compound	case	method	remark	harmonic free energy of adsorption at 10 Pa and 200 °C [eV]	harmonic free energy of adsorption at 10 Pa and 300 °C [eV]	harmonic free energy of adsorption at 10 Pa and 400 °C [eV]
Al(CH3CH(CH2)CH3)2(CH2CHCH2) adsorbed on Al/Co-terminated CoAl(110)	-	RPBE//rev-vdW-DF2	the same calculation in rev-vdW-DF2 missed its lab check on binding energies; a bond is so stretched that an adsorbate may be little more than its pieces; the program warned about an electronic state; some starts fell apart, so it may be short-lived	0.52	0.84	1.15
PhEt adsorbed on Ru(10-11)	PhEt: ethylbenzene	optB88-vdW//rev-vdW-DF2	the same calculation in rev-vdW-DF2 missed its lab check on binding energies	-1.20	-0.89	-0.60
SiH3F* on the Ni-terminated δ-Ni2Si(100) surface (axes b < a < c)	-	r2SCAN+rVV10//rev-vdW-DF2	the same calculation in rev-vdW-DF2 missed its lab check on binding energies	-0.94	-0.70	-0.45
Al(CH3CH(CH2)CH3)2I adsorbed on Al-terminated θ-CuAl2(001)	-	optB88-vdW//rev-vdW-DF2	the same calculation in rev-vdW-DF2 missed its lab check on binding energies	-0.40	-0.11	0.18
AlH2(iPr-amd) adsorbed on Cu(111)	iPr-amd: N,N'-diisopropylacetamidinate	r2SCAN+rVV10//rev-vdW-DF2	the same calculation in rev-vdW-DF2 missed its lab check on binding energies; some starts fell apart, so it may be short-lived	-0.89	-0.61	-0.33
MoO2Br adsorbate on the silicon-terminated (112) face of tetragonal-phase MoSi2	-	rev-vdW-DF2	this method missed its lab check on binding energies; the surface itself rearranges	-3.39	-3.09	-2.79
Ni(CO)4 adsorbed on the (010) surface of NiSi with mixed Ni/Si termination (lattice parameters b < a < c)	-	r2SCAN+rVV10//rev-vdW-DF2	the same calculation in rev-vdW-DF2 missed its lab check on binding energies	-0.54	-0.25	0.05
HF* on Ir(111)	-	rev-vdW-DF2	this method missed its lab check on binding energies	0.72	0.89	1.07
C(CH3)CH2CH2CH2CH2CH ring adsorbed on Mo(110)	-	r2SCAN+rVV10//rev-vdW-DF2	the same calculation in rev-vdW-DF2 missed its lab check on binding energies	-0.46	-0.17	0.12
HCOOH adsorbed on Co(0001)	-	optB88-vdW//rev-vdW-DF2	the same calculation in rev-vdW-DF2 missed its lab check on binding energies	0.50	0.74	0.98
adsorbed H2O on Co/Si-terminated CoSi(100)	-	r2SCAN+rVV10//rev-vdW-DF2	the same calculation in rev-vdW-DF2 missed its lab check on binding energies; the slab's lower magnetic state isn't used	0.27	0.49	0.71
atomic F adsorbate on the Al3Ta(110) surface with Al termination	-	rev-vdW-DF2	this method missed its lab check on binding energies	-4.57	-4.36	-4.15
adsorbed AlCl2F on Al/Ir-terminated IrAl(110)	-	rev-vdW-DF2	this method missed its lab check on binding energies	-0.88	-0.61	-0.35
Al(CH3CH(CH2)CH3)2Cl adsorbed on Al/Ni-terminated NiAl(110)	-	rev-vdW-DF2	this method missed its lab check on binding energies	-0.13	0.16	0.46
CH3 adsorbed on CsCl-type RuSi(110) with Ru/Si termination	-	rev-vdW-DF2	this method missed its lab check on binding energies	-0.65	-0.43	-0.21
SiH2Cl2 on a C54 TiSi2(131) surface terminated by both Si and Ti atoms (indexed with a < b < c)	-	optB88-vdW//rev-vdW-DF2	the same calculation in rev-vdW-DF2 missed its lab check on binding energies; some starts fell apart, so it may be short-lived	-0.38	-0.14	0.11
C2H6 adsorbed on Rh(111)	-	rev-vdW-DF2	this method missed its lab check on binding energies	0.66	0.85	1.04
I2 adsorbed on the (111) facet of NiSi2 with Si as the terminating layer	-	rev-vdW-DF2	this method missed its lab check on binding energies	0.19	0.42	0.65
AlH2F on Al-terminated γ-TiAl(110)	-	r2SCAN+rVV10//rev-vdW-DF2	the same calculation in rev-vdW-DF2 missed its lab check on binding energies; a bond is so stretched that an adsorbate may be little more than its pieces; the slab's lower magnetic state isn't used	-1.00	-0.74	-0.49
N2 adsorbed on the (10-12) facet of TaSi2 with Si as the terminating layer	-	rev-vdW-DF2	this method missed its lab check on binding energies	0.72	0.94	1.16
SiClI3 adsorbed on Si-terminated IrSi(011) (axes b < a < c)	-	rev-vdW-DF2	this method missed its lab check on binding energies; some starts fell apart, so it may be short-lived	0.44	0.70	0.96
cyclo[C(CH3)(SiCl3)CHCHCHCH] ring adsorbed on Si-terminated PtSi(011) (b < a < c setting)	-	rev-vdW-DF2	this method missed its lab check on binding energies	-0.30	0.01	0.32
SiI2 adsorbed on the (110) facet of Mo3Si with Si as the terminating layer	-	r2SCAN+rVV10//rev-vdW-DF2	the same calculation in rev-vdW-DF2 missed its lab check on binding energies; some starts fell apart, so it may be short-lived	-1.73	-1.47	-1.21
CH3Br adsorbed on Mo/N-terminated β-Mo2N(001)	-	optB88-vdW//rev-vdW-DF2	the same calculation in rev-vdW-DF2 missed its lab check on binding energies	0.19	0.41	0.62